Computed values

tetragonal Ti3Pt4 (I4/mmm, tetragonal)
functional: PET-MAD-S 1.6 (machine-learned potential)
lowest optical phonon at the zone centre (negative if imaginary): 57.01 cm⁻¹

tetragonal AcZn2VN4 (I-42m, tetragonal), ε_[001] = -2%, uniaxial
functional: r²SCAN
lowest optical phonon at the zone centre (negative if imaginary): 139.5 cm⁻¹
mean electronic relative permittivity: 8.176
long-wavelength refractive index (mean over directions): 2.859

rhombohedral Mg2Zn3S4Te (R3m, rhombohedral)
functional: GGA-PBEsol
lowest optical phonon at the zone centre (negative if imaginary): 23.96 cm⁻¹
mean lattice thermal conductivity at 300 K: 5.255 W/(m K)
lattice thermal conductivity across the c axis at 300 K: 6.897 W/(m K)
mean lattice thermal conductivity at 300 K with a single isotope of each element: 5.414 W/(m K)

tetragonal RbCl2F (P4/mmm, tetragonal), ε_[100] = +1%, uniaxial
functional: B3LYP
lowest optical phonon at the zone centre (negative if imaginary): 56.92 cm⁻¹